Pb (lead) in Fm-3m, mu star: 0.09 / anisotropic Eliashberg theory in PBEsol with spin-orbit coupling / superconducting temperature by anisotropic Eliashberg theory with spin-orbit coupling: 7.9 K